DFT results

WC gives MgZnO2 (space group R3m) ((0001) in-plane biaxial strain of +1.5%) an E_strained − E_unstrained of 4.047 meV atom⁻¹ and a direction-averaged in-plane stress σip (positive for tension) of 3.452 GPa. EAM (force field) predicts that TiTaCo6 (space group P4/mmm) (uniaxially strained by +2.4% along [100]) has an E_strained − E_unstrained of 2.329 meV atom⁻¹ and a stress along the uniaxial loading direction (positive for tension) of 2.522 GPa. GFN1-xTB (tight binding) predicts that a sheet of MoS2 (+0.5% biaxial strain in its plane) has an E_strained − E_unstrained of 0.529 meV atom⁻¹ and an average in-plane stress (tensile positive) of 0.537 N/m. GFN1-xTB (tight binding) gives SnSi2Ge3 (space group P3m1) ((11-20) in-plane biaxial strain of -2.4%) an E_strained − E_unstrained of 10.33 meV atom⁻¹ and a direction-averaged in-plane stress σip (positive for tension) of -2.655 GPa. rigid-ion Morse (force field) predicts that MgFe2O4 (space group I41/amd) ((100) in-plane biaxial strain of +2.4%) (remark: doubtful) has an E_strained − E_unstrained of 11.28 meV atom⁻¹ and a direction-averaged in-plane stress σip (positive for tension) of 7.245 GPa. PBEsol predicts that delafossite CuInO2 (space group R-3m) (+0.8% biaxial strain in the (11-20) plane) has an E_strained − E_unstrained of 1.392 meV atom⁻¹ and a direction-averaged in-plane stress σip (positive for tension) of 2.135 GPa. PBEsol+D3(BJ) predicts that NaLiAg2In4S8 (space group C2) ((001) in-plane biaxial strain of +3%) (remark: doubtful: it includes the strain energy of another functional's geometry) has an E_strained − E_unstrained of 14.00 meV atom⁻¹. SevenNet-l3i5 (machine-learned potential) gives Li2BiAsF12 (space group P-1) ((001) in-plane biaxial strain of +0.8%) an E_strained − E_unstrained of 0.211 meV atom⁻¹ and a direction-averaged in-plane stress σip (positive for tension) of 0.299 GPa. PBEsol gives BaSrZr2O6 (space group P4/mmm) (shear strain of +2.25% between the [100] and [001] directions) an E_strained − E_unstrained of 1.753 meV atom⁻¹ and a shear stress σs of 1.736 GPa. PET-OMat-S (machine-learned potential) gives Nb2WCrN4 (space group Amm2) ((001) in-plane biaxial strain of +1%) an E_strained − E_unstrained of 4.159 meV atom⁻¹ and a direction-averaged in-plane stress σip (positive for tension) of 6.344 GPa. MEAM (force field) gives Co7Cu (space group C2/m) (uniaxially strained by +1% along [001]) an E_strained − E_unstrained of 0.640 meV atom⁻¹ and a stress along the uniaxial loading direction (positive for tension) of 1.765 GPa. SevenNet-0 (machine-learned potential) gives RuCo2Cu (space group C2/m) (uniaxially strained by +3.6% along [010], zero transverse strain) (remark: not the ground state) an E_strained − E_unstrained of 11.71 meV atom⁻¹ and a stress along the uniaxial loading direction (positive for tension) of 8.158 GPa.